{"formula": "MgBeSbH", "sg": "P3m1", "xc": "DFT-PBEsol", "bulk modulus [GPa]": 59}